YAP (yttrium monoaluminate)
functional: a fit to the RPA's screening (on r2SCAN's bands)
screening wavenumber: 1.49 Å⁻¹

lithium orthoplumbate in Cmcm, no. 63
functional: a fit to the RPA's screening (on r2SCAN's bands)
screening wavenumber: 1.29 Å⁻¹

magnesium monosulfide in P42/mmc, no. 131
functional: a fit to the RPA's screening (on r2SCAN's bands)
screening wavenumber: 1.17 Å⁻¹

lanthanum(III) fluoride in Fm-3m, no. 225
functional: a fit to the RPA's screening (on r2SCAN's bands)
screening wavenumber: 1.51 Å⁻¹

magnesium selenide in P-43m, no. 215
functional: a fit to the RPA's screening (on r2SCAN's bands)
screening wavenumber: 1.12 Å⁻¹

BaCl2 in P42/mnm
functional: a fit to the RPA's screening (on r2SCAN's bands)
screening wavenumber: 1.20 Å⁻¹

CsMg(BF4)3 in R-3
functional: a fit to the RPA's screening (on r2SCAN's bands)
screening wavenumber: 1.43 Å⁻¹

cubic perovskite sodium metaantimonate
functional: a fit to the RPA's screening (on r2SCAN's bands)
screening wavenumber: 1.37 Å⁻¹